{"compound": "MoO2Cl2 on Si-terminated tetragonal MoSi2(112) with 7.3 preadsorbed H atoms per nm²", "system": "1.24 nm² cell", "method": "rev-vdW-DF2", "remark": "the surface itself rearranges; the layer rearranges into a higher form than its reference, and a lower one may exist; an adsorbed state may be short-lived; it may split as it lands", "shortest bond between an Mo atom of the adsorbate and an Mo atom of the surface [angstrom]": 3.18, "minimum adsorbate–surface Cl–Si distance [angstrom]": 2.21, "minimum adsorbate–surface O–Mo distance [angstrom]": 2.19, "longest Mo-Cl bond length in the adsorbate [angstrom]": 2.64}
{"compound": "MoBr4 on the (110) surface of molybdenum precovered with 3.6 C2H5 species per nm²", "system": "1.12 nm² cell", "method": "rev-vdW-DF2", "remark": "an adsorbed state may be short-lived", "shortest bond between an Mo atom of the adsorbate and an Mo atom of the surface [angstrom]": 2.54, "minimum adsorbate–surface Br–Mo distance [angstrom]": 2.69, "longest Mo-Br bond length in the adsorbate [angstrom]": 2.76}